First-principles data

compound; symmetry; case; theory; remark; result
tantalum manganese boride Ta2MnB2; P4/mbm; (211) slab; r2SCAN meta-GGA; -; work function 4.22 eV
potassium magnesium phosphate(100) surface; Pna21; another cut; r2SCAN meta-GGA; may be polar; surface energy 1.16 J/m2